First-principles data

We ran r2SCAN on a Zn atom (bonded to 4 O at 1.91 to 2.02 Å) in amorphous In-Ga-Zn oxide (In:Ga:Zn = 3:1:1) (defect-free, quenched sample 2) (remark: such values missed their lab check; a learned potential made the glass; the sign means little, as η is near 1) and found that its quadrupole coupling C_Q of ⁶⁷Zn is -14.0 MHz and its field-gradient asymmetry η is 0.96. We ran optB88-vdW//r2SCAN+rVV10 on H2 adsorbed on methylated amorphous SiO2 (a model of SiOCH), with 2.8 Si-CH3 and 1.4 OH per nm², carrying the product of O-H* + Ru(EtCp)(dmpd) → O-Ru(EtCp)* + Hdmpd (1.45 nm² cell) (remark: not checked against measurements; one patch of a glass that a learned potential made; the precursor's own reaction is doubtful; the slab may have a lower form) and found that its molecular adsorption energy (negative if bound) is -0.38 eV. When an isolated system of one neutral lithium atom and one neutral barium atom (energies in the center-of-mass system, collision at zero impact parameter, lowest state found) is calculated with scalar-relativistic Hartree-Fock (remark: not checked against measurements), the distance of closest approach (at 1000 eV) is 0.3464 Å and the distance of closest approach (at 3000 eV) is 0.2108 Å. When Mg substituting for In in InSb-I (chemical potentials referenced to the elemental phases) is calculated with r2SCAN+rVV10 with HSE06 band edges (remark: an unsure finite-size correction; not checked against measurements), the formation energy with Fermi level in mid gap is 0.07 eV and the most stable charge with Fermi level in mid gap is -1 e.